DFT results

(101) CuGa5Ti4 surface [P4/m, no. 83], 13.1 Å film | optB88-vdW | electronic DOS in a window of about ±0.2 eV centered on the Fermi energy: 0.752 states/eV per atom
InAl2Ga3PAs5 [Cm] | GFN1-xTB (tight binding) | Hill-averaged shear modulus G_H: 26.41 GPa | aggregate Young's modulus Y (VRH): 68.63 GPa | frequency of the highest optical mode at Γ in the computed cell: 388.3 cm-1 | mixing energy relative to InAl5PAs5 and InGa5PAs5 in the Cm structure: -26.13 meV/atom | ν (Hill average): 0.299 | empirical Vickers hardness estimate: 3.988 GPa
Ru5W, slab cut parallel to the (10-10) plane, about 8 Å thick ({11-20} on the underlying hexagonal axes), with Ir for the outermost Ru | r2SCAN | electron work function: 4.8 eV
(110) AgAu4 surface [C2/m, no. 12], 6.9 Å film | r2SCAN | electronic DOS in a window of about ±0.2 eV centered on the Fermi energy: 0.255 states/eV per atom
(100) Ag7Al surface [I4/mmm, no. 139], 10.1 Å film | PBEsol | surface energy: 1.2 J m⁻²
Cu3Au-type InPt3, Ta at the In position (Ta_{In}), 1 in 8 | r2SCAN | electronic DOS in a window of about ±0.4 eV centered on the Fermi energy: 0.588 states/eV per atom
PtS [P42/m] | GFN1-xTB (tight binding) | theoretical largest energy gap near the Fermi level: 0.230 eV | theoretical HOMO-LUMO energy gap ΔE_HL: 0.230 eV; vs lab value: PtS (tetragonal, B17, P42/mmc): optical gap = 0.8 eV (polycrystal)
Ag2Pt, slab cut parallel to the (10-11) plane, about 11 Å thick ({511} on the underlying cubic axes), with Cu for the outermost Ag | PBEsol | mean NN distance: 2.673 Å | z_max − z_min of the atomic positions: 10.11 Å | nearest-neighbor distance between a substituted site and the rest of the film: 2.565 Å
LaIrSiN [P4/nmm], Bi substituting for Ir, 1 in 8 | r2SCAN | length of lattice vector a: 4.034 Å | lattice parameter c: 8.347 Å | average bond length at the dopant site (4 nearest neighbors): 2.636 Å | ΔV/V (per-atom volumes): 2.406 %
Rb2PuCl6 [P-3m1], (10-10) surface, 12.5 Å film | PBEsol | surface energy: 0.1 J m⁻²
Ni5Ti3 [P4/mmm, no. 123] | PBEsol (remark: without LO-TO splitting) | highest-frequency Γ mode without LO–TO splitting: 308 cm-1
(11-20) MgPb3S4 surface [R-3m, no. 166], 4.0 Å film | r2SCAN | EA: 2.6 eV
Ga2In2Mg7 [C2/m, no. 12], Cd at the In position (Cd_{In}), 1 in 6 | HSE06 (remark: doubtful: it includes the strain energy of another functional's geometry) | substitution energy E_sub: 0.0 eV
NiPdSb [F-43m, no. 216] | r²SCAN+rVV10 | electronic DOS in a window of about ±0.2 eV centered on the Fermi energy: 0.598 states/eV per atom | average Fermi velocity: 7.219 10⁵ m/s
AsBr6Cs2Na [Fm-3m, no. 225], neutral Br vacancy (V_{Br}), 30-atom cell, from the pure elements | HSE06 (remark: doubtful: it includes the strain energy of another functional's geometry) | energy of formation: 2.0 eV
Cu2La2P3 [P-1, no. 2], Sb at the P position (Sb_{P}) (8-fold site), 1 in 12 | LDA (remark: doubtful: it includes the strain energy of another functional's geometry) | substitution energy E_sub: 1.1 eV